First-principles data

According to DFT (PBEsol), a sheet of YTeI (on the lattice of BiTeI) has a ⟨d_NN⟩ of 3.023 angstrom, a z_max − z_min of the atomic positions of 3.522 angstrom and a ⟨d⟩ from the Y site to its 6 NNs of 3.060 angstrom. At the DFT (PBEsol) level, Fe2 Ni1 (P-3m1, no. 164) (+1.5% (10-10) biaxial strain) shows a magnetization M of 1.91 μ_B/atom. According to GFN1-xTB (tight binding), Mo1 S4 Se4 W3 (P-6m2, no. 187) has an atomic volume of 18.0 Å³ per atom. In experiments on Te (P3221), a = 4.457, c = 5.927 Å (hexagonal) and the density is 6.24 g/cm³ (hexagonal-rhombohedral, 293 K). At the PBE+D3(BJ) level, Te-I shows an a-axis length of 4.308 angstrom, a cell length c of 5.979 angstrom, a density of 6.616 g/cc, a ⟨d_NN⟩ of 2.917 angstrom, a shortest bond length from Te to its first coordination sphere of 2.917 angstrom and a longest Te–X distance (X = first-shell neighbor) of 2.917 angstrom. According to PET-OMAD-S (machine-learned potential), C1 Ge3 Si8 (Cm, no. 8) has a wavenumber of the lowest-lying optical phonon at the Brillouin zone centre (negative if imaginary) of 62.33 1/cm. According to DFT (PBEsol), Hf2WVO8 (Cmmm) has a magnetization M of 0.25 μ_B/atom. According to DFT-LDA, Au1 Ti1 (Pm-3m, no. 221) (at the lattice parameters of TiPd) has a magnetization M of 0.00 μ_B/atom. According to DFT (PBE), Li1 Na5 S6 (Amm2, no. 38) (pressure: 2 GPa) has an atomic volume of 20.6 Å³ per atom. According to DFT (PBE), Ga2 Ge1 O7 Si1 (Cm, no. 8) has a computed bandgap energy of 2.48 eV. According to PBE+D3(BJ), Mo1 S4 Ta1 (P-6m2, no. 187) (-1% (0001) biaxial strain) has an atomic volume of 17.7 Å³ per atom. According to PET-OMat-S (machine-learned potential), Co4ZnPb (P-6m2) has a modulus of rigidity (Hill average) of 28.94 GPa, a Young's modulus E in the Hill approximation of 80.68 GPa, a C11 of 206.1 GPa, a C12 of 141.4 GPa, a C13 of 54.69 GPa and a C33 of 232.9 GPa. At the r²SCANh level, La2 Ni1 O6 Sn1 (P21/c, no. 14) (+1% (001) biaxial strain) shows a computed bandgap energy of 4.00 eV. At the B3LYP level, Mg2 S3 Se1 Zn2 (P1, no. 1) (ordering with Cm symmetry, 50% of pairs unlike) (remark: doubtful: it includes the strain energy of another functional's geometry) shows a relative energy vs. the Cm ordering with 58% heteroatomic pairs of -1.884 meV atom⁻¹. At the PET-OMAD-S (machine-learned potential) level, Al2 Ca1 Hf1 O6 (Imm2, no. 44) (+1.2% [100] uniaxial strain) shows a strain energy per atom of 1.231 meV atom⁻¹ and a σ (uniaxial, tension positive) of 3.297 GPa. At the WC level, Al1 Co2 Cu2 (Imm2, no. 44) (-1.5% [100] uniaxial strain) shows a D(E) averaged from about 0.2 eV below to about 0.2 eV above E_F of 0.661 states/eV per atom, a spin polarization near the Fermi level of -36.15 % and a maximum spin magnetic moment on a single atom of 1.471 μB. According to EAM (force field), L11 PdPt (+4.5% [11-20]/[0001] shear strain) has a strain energy per atom of 5.153 meV atom⁻¹ and a shearing stress (τ) of 2.451 GPa.